the gas-phase dissociative electron attachment e⁻ + Se(vinyl)Cl → SeCl + C2H3⁻ by PBE0-D3(BJ)//ωB97X-D3(BJ) (remark: not checked against measurements) -> thermochemical threshold E<sub>th</sub>(0 K) 2.50 eV
Ru(0001) (clean surface), tricarbonyl(trimethylenemethane)ruthenium adsorbed on a full inhibitor layer of 1,2,4-triazole (bound by triazole → C2H3N3*; 3.8 per nm²), less one molecule per cell,, 1.57 nm² cell, gas at 10 Pa by transition-state theory on r2SCAN+rVV10 (remark: not checked against measurements; it binds more strongly between the inhibitors; with estimated vibrations) -> base-10 logarithm of the equilibrium fractional coverage of the intact adsorbate at 250 °C, without reactions -6.2
Cl at the Σ9 symmetric tilt grain boundary with [1-10] tilt axis and (221) habit plane in fcc Ir, most stable site, one solute atom per 0.89 nm² by DFT-r2SCAN -> shortest Cl-Ir distance from the solute 2.37 Å, net Bader charge of the Cl solute -0.34 e, Voronoi atomic volume of segregated Cl 16.5 Å^3
reaction of GeCl<sub>4</sub> with HCOOH to form GeCl<sub>3</sub>OCHO and HCl in the gas phase by ωB97X-D3(BJ) -> entropy of activation at 298 K and 1 bar (singlet pathway, from separated reactants) -161.7 J/(mol K), zero-point energy correction to the activation enthalpy from separated reactants (singlet pathway) -8.8 kJ mol⁻¹
gaseous CuCl(thf), name: chloro(tetrahydrofuran)copper by ωB97X-D3(BJ) -> distance between Cu and Cl 2.085 Å, distance between Cu and O 1.938 Å, Cl–Cu–O angle 180 °
gas-phase reaction MoO2Br2 → MoO2Br + Br by a collision-limit estimate on ωB97M-V//PBE0-D3(BJ) with Lindemann falloff (remark: not checked against measurements) -> log10 of the upper limit to the rate constant in s⁻¹ at 300 °C in 100 Pa of N<sub>2</sub> -14.4
AlH2(N(CH3)2) adsorbed on Al-terminated θ-CuAl2(001) by RPBE//rev-vdW-DF2 (remark: the same calculation in rev-vdW-DF2 missed its lab check on binding energies; some starts fell apart, so it may be short-lived) -> adsorption free energy in the harmonic approximation at 200 °C and 10 Pa -0.02 eV, adsorption free energy in the harmonic approximation at 300 °C and 10 Pa 0.26 eV, adsorption free energy in the harmonic approximation at 400 °C and 10 Pa 0.54 eV
wurtzite ZnO (P63mc), vacancy of O next to a vacancy of O, net spin 0 μB at charge +2 and 1 μB at charge +1 by DFT-HSE06 (remark: one charge is never the lowest (negative U); from an extrapolated curve; such barriers missed their lab check, and real ones can be far lower) -> classical electron-capture energy barrier from the crossing of the configuration-coordinate curves, initial charge +2 0.07 eV, Marcus barrier for electron capture in charge state +2 0.08 eV, Marcus barrier for hole capture in charge state +1 0.22 eV
diamond-cubic Ge (Fd-3m), O on Ge's site, in its lowest form at each charge by DFT-HSE06 -> algebraically smallest eigenvalue of P<sub>ij</sub>, the elastic dipole tensor, in the 0 charge state (positive if the crystal expands) -12.2 eV, second-largest principal component of the elastic dipole tensor for charge state 0 (positive if the defect expands the lattice) -11.2 eV, maximum eigenvalue of the elastic dipole tensor P<sub>ij</sub> for q = 0 (positive = expansive) 3.8 eV
loss of one F atom from adsorbed SiF<sub>2</sub> to the surface, forming SiF* and F*, on Si-terminated NiSi<sub>2</sub>(111) by r2SCAN+rVV10//rev-vdW-DF2 (remark: not checked against measurements) -> ΔE<sub>rxn</sub> (species adsorbed separately) -0.04 eV
Pt<sub>2</sub>Sn<sub>3</sub> (P6<sub>3</sub>/mmc, hexagonal), r2SCAN structure by r2SCAN + spin-orbit coupling + Boltzmann transport with a constant mean free path (remark: the same calculation in r2SCAN missed its lab check; so anisotropic that a polycrystal's value can lie far from the mean) -> ordinary low-field Hall coefficient R<sub>H</sub> for B ∥ a at 295 K (negative for electrons) 1.17 ×10⁻¹⁰ m³/C, low-field ordinary Hall coefficient R<sub>H</sub> at 295 K for B ∥ c 0.565 ×10⁻¹⁰ m³/C, ordinary Hall coefficient R<sub>0</sub> in the weak-field limit at 295 K, averaged over directions (negative for electron-like carriers) 0.970 ×10⁻¹⁰ m³/C
otherwise clean (10-10) surface of β-Si<sub>3</sub>N<sub>4</sub> at an adsorbed HCl coverage of 6.8 nm⁻², 1.32 nm² cell by RPBE//r2SCAN+rVV10 (remark: a rebuilt layer, which a real surface needn't reach) -> shift of the vacuum level from the unmodified surface, relative to the potential deep in the slab -0.35 eV
In<sub>2</sub>O<sub>3</sub> in the amorphous state, H atom (of a hydroxyl; nearest O at 0.985 and 2.04 Å; its O has In at 2.24 Å (which has 6 O), In at 2.27 Å (6 O)) at interstitial H (charge -1; as a hydroxyl; nearest metals In at 2.6 Å, In at 2.7 Å, In at 3.0 Å, In at 3.1 Å and In at 3.2 Å) by DFT-r2SCAN (remark: such values missed their lab check, which had only other elements; a learned potential made the glass; it may ionize in a larger cell; metals trap two of the electrons, and in HSE06 such forms are almost never as stable as charge +1; includes a lasting rearrangement of the glass) -> electric quadrupole coupling constant C_Q of the ²H nucleus 0.240 MHz, electric field gradient asymmetry parameter 0.03
wurtzite AlN alloyed with Gd at 8.33% of the cation sites, (0001) film at 0% biaxial strain, one quasi-random Al44Gd4N48 cell, uniform polarization reversal through the layered hexagonal structure by r2SCAN+rVV10 (remark: not checked against measurements) -> polarization switching barrier 424.7 meV per formula unit, energy difference between the reversed and initial states at fixed dopant positions 0.8 meV per formula unit
step in which adsorbed Mo(CH<sub>3</sub>)F<sub>4</sub> and adsorbed H react to give adsorbed MoF<sub>4</sub> and adsorbed CH<sub>4</sub> on Mo(110) by harmonic transition-state theory on RPBE//rev-vdW-DF2 (remark: only an estimate, as no saddle converged) -> log₁₀(k<sub>1</sub>/s⁻¹), forward step, per site with θ = 1 for each adsorbed reactant, T = 200 °C -1.0, log₁₀(k<sub>1</sub>/s⁻¹), forward step, per site with θ = 1 for each adsorbed reactant, T = 300 °C 1.6, log₁₀(k<sub>1</sub>/s⁻¹), forward step, per site with θ = 1 for each adsorbed reactant, T = 400 °C 3.4, base-10 logarithm of the per-site reverse rate constant in s⁻¹ at 300 °C and unit coverages -4.2
loss of H⁺ from [Fe(C<sub>3</sub>H<sub>4</sub>N<sub>2</sub>)(H<sub>2</sub>O)<sub>5</sub>]²⁺ to form [Fe(C<sub>3</sub>H<sub>4</sub>N<sub>2</sub>)(OH)(H<sub>2</sub>O)<sub>4</sub>]⁺ in aqueous solution, ligand, in any protonation state: imidazole by PBE0-D3(BJ)/SMD//B3LYP-D4 with 12 explicit outer waters (remark: the same calculation in ωB97M-V/SMD missed its lab check; the method's mean absolute error on like measurements is 2.2 log units) -> pK_a at 25 °C 6.9
amorphous HfO2 with 6.7 F per nm², etch step *HfF5 + HCl(g) → *HfF5-Cl + H (on 1 O) (HCl splitting its H-Cl bond), at a site where one Hf atom starts bonded to F at 1.89, F at 2.06, F at 2.09, F at 2.15, F at 2.16, O at 1.96 Å, 1.19 nm² cell by r2SCAN+rVV10 (remark: one patch of a glass that a learned potential made; one site of one small amorphous model; the surface is metastable, as it has a lower form) -> ZPE correction to the activation energy from the adsorbed state -0.03 eV, ΔZPE‡ (separated reactants → TS) 0.01 eV, change in zero-point energy on adsorption, before reaction 0.04 eV, zero-point energy correction to the reaction energy, from separated reactants to product 0.12 eV
zircon-type HfSiO<sub>4</sub>, fluorine–vacancy complex (FO–VO), in its lowest form at each charge by DD-r2SCAN (remark: its two charges lie on unlike sites or axes; not checked against measurements) -> (-/+) defect level above the top of the valence band 6.52 eV, d(E<sub>T</sub> − E<sub>V</sub>)/dp, +1/-1 level 7 meV/GPa, pressure derivative of the (+1/-1) level depth below the conduction-band minimum 17 meV/GPa
an O vacancy near the interface of amorphous SiO2 on amorphous InGaZnO4 (model 2), 1.2 Å into the amorphous InGaZnO4 from interface 1, total charge +2, reaction: H in the O vacancy + H on a nearby anion → the vacancy + H2 by HISS (remark: one path at one site in one model; not checked against measurements) -> reverse barrier 0.19 eV
Ga and Lu co-doped wurtzite AlN (4.17% and 4.17% of cation sites, respectively), stress-free, one quasi-random Al44Ga2Lu2N48 cell by DFT-r2SCAN -> ε<sub>⊥</sub>(0) relative to c at fixed strain 8.07, c-axis static dielectric constant, strain-clamped 9.54
perovskite phase of CaTiO<sub>3</sub>, (110) film clamped to the lattice of SrRuO3, space group Pna21 by DFT-PBEsol (remark: not checked against measurements) -> strain energy E<sub>strain</sub> relative to the zero-stress cell 43.2 meV per formula unit, average in-plane stress (tensile positive) 5.3 GPa, applied biaxial strain (positive for tension) 2.53 %
gaseous Al(NEtMe)2, name: bis(ethylmethylamido)aluminium by ωB97X-D3(BJ) -> zero-point energy E<sub>ZP</sub> 6.064 eV
gaseous B(OEt)3, name: triethoxyborane (TEB) by ωB97X-D3(BJ) -> stockholder (Hirshfeld) charge on B 0.29 e, Hirshfeld charge on each ethoxo ligand -0.10 e
gallium- and vanadium-doped TiO<sub>2</sub> anatase (1 Ga and 1 V in place of titanium in 8 formula units), lowest arrangement found, stress-free, space group P-42m, the ideal anatase cell's axes a ≤ b by r2SCAN+rVV10 (remark: this method missed its lab check) -> polar soft-mode frequency ω<sub>SM</sub> along a 117 cm⁻¹, polar soft-mode frequency ω<sub>SM</sub> along b 117 cm⁻¹, wavenumber of the soft transverse optical phonon polarised along c 317 cm⁻¹, soft-mode fraction of the ionic dielectric tensor component ε<sub>ion</sub>,aa 0.21, proportion of the ionic dielectric response along b arising from the soft phonon 0.21, fractional soft-mode contribution to ε<sub>ion</sub> along c 0.27
amorphous InGaZnO4 of low density (5.24 g/cm³), Ga atom (bonded to 5 O at 1.85 to 2.13 Å), defect-free, quenched sample 4 by DFT-r2SCAN (remark: such values missed their lab check; a learned potential made the glass) -> nuclear quadrupole coupling constant C_Q of ⁷¹Ga 19.9 MHz, electric field gradient asymmetry parameter 0.52
clean Si(001)-2x1, one As in the nearest non-bonded like site of the top layer, reaction SiH4(g) → SiH3* + H* (dissociative adsorption) at the two atoms of one dimer (bare Si and bare Si), 2.36 nm² cell by transition-state theory on r2SCAN+rVV10 (remark: this method missed its lab check on barriers) -> log10 r (r in s⁻¹ per free site), from the gas phase at 1 Torr and 400 °C 3.4, log10 r (r in s⁻¹ per free site), from the gas phase at 1 Torr and 600 °C 3.3, log10 r (r in s⁻¹ per free site), from the gas phase at 1 Torr and 800 °C 3.3, log10 r (r in s⁻¹ per free site), from the gas phase at 1 Torr and 1000 °C 3.3, lg(k/s⁻¹), adsorbed state → TS, at 400 °C 9.9, lg(k/s⁻¹), adsorbed state → TS, at 600 °C 10.4
NbP (I4<sub>1</sub>md, tetragonal), freestanding [100]-oriented nanowire, 0.61 nm in diameter,, 6 atoms per repeat, as Nb3P3 by DFT-r2SCAN -> DOS at E<sub>F</sub> 0.638 states/(eV atom)
Si-I, substitutional chromium (CrSi), neutral, 2 unpaired electrons, 1e20 defects/cm³ by r2SCAN + T-matrix and Boltzmann transport (remark: this method missed its lab check; leaves out scattering by the defect's spin or reorientation) -> lattice thermal conductivity κ<sub>L</sub> at 200 K 126 W m⁻¹ K⁻¹, lattice thermal conductivity κ<sub>L</sub> at 400 K 65.6 W m⁻¹ K⁻¹, lattice thermal conductivity κ<sub>L</sub> at 600 K 45.5 W m⁻¹ K⁻¹
neutral complex [MoO<sub>2</sub>(C<sub>7</sub>H<sub>5</sub>O<sub>3</sub>)(OH)(H<sub>2</sub>O)] in water, distorted octahedral, singlet, ligand bound by 1 carboxyl O and 1 phenolic O, protonated at carboxyl O; ligand, in any protonation state: salicylate by ωB97M-V/SMD//B3LYP-D4 with no outer waters -> E<sub>HOMO</sub> -8.825 eV, E<sub>LUMO</sub> (possibly a diffuse state) -0.125 eV, continuum-model energy of solvation -121.8 kJ mol⁻¹, dipole moment 13.95 D
Ca<sub>2</sub>Cu<sub>6</sub>P<sub>5</sub> (I4/mmm, tetragonal), r2SCAN structure by DFT-r2SCAN -> average Fermi velocity 6.00 ×10⁵ m/s
gaseous SiF2(SH)⁻, singlet, anion of: difluoro(sulfanyl)silicon by ωB97X-D3(BJ) -> distance from central Si to ligand F 1.670 Å, distance between Si and S 2.295 Å, F-Si-F bond angle 96 °, F–Si–S angle 97 °
amorphous Ta2O5 with 4.7 OH per nm², carrying the product of MoCl5 → MoCl4* + Cl* (with one of the surface's O pulled off it and onto the Mo in the product's settled form), H2 adsorbed, 1.27 nm² cell, gas at 10 Pa by transition-state theory on ωB97M-V//r2SCAN+rVV10 (remark: not checked against measurements; one patch of a glass that a learned potential made; the precursor's own reaction is doubtful; the reference surface relaxed to a lower form; the slab has a lower form) -> base-10 logarithm of the equilibrium fractional coverage of the intact adsorbate at 250 °C, without reactions -7.2